According to r2SCAN, In2Al2BAs2P3 [Cm] has a formation energy of -0.36 eV/atom. According to MACE-MPA-0 (machine-learned potential), PdCuAsO [P4/nmm] has a formation energy of -0.32 eV/atom. According to HSE06, TaMoN [Cm] (remark: doubtful: it includes the strain energy of another functional's geometry) has a formation energy of -0.50 eV/atom. According to PBEsol, Fe2Rh5AuAl4 [I4/mmm] has a formation energy of -0.59 eV/atom. According to PET-MAD-S 1.6 (machine-learned potential), Zr3Ga3Al [C2/m] has a formation energy of -0.68 eV/atom. At the HSE06 level, BaYZn2Ge2 [P-3m1] (remark: doubtful: it includes the strain energy of another functional's geometry) shows a formation energy of -0.62 eV/atom. At the r2SCAN level, ordered LaAl0.25In0.75O [I4mm] shows a formation energy of -2.26 eV/atom. At the PBEsol level, ordered Hf0.5Zr0.5Pd2In [P-6m2] shows a formation energy of -0.65 eV/atom. At the r2SCAN level, Y2RhZn6 [P-3m1] shows a formation energy of -0.44 eV/atom. At the r2SCAN level, ordered Zr0.75Ti0.25MoGe [Pm] shows a formation energy of -0.61 eV/atom. At the r2SCAN+rVV10 level, Nb2CrMn [Fm-3m] (remark: doubtful: it includes the strain energy of another functional's geometry) shows a formation energy of 0.11 eV/atom. According to r2SCAN+rVV10, InAlP2 [Cm] has a formation energy of -0.53 eV/atom.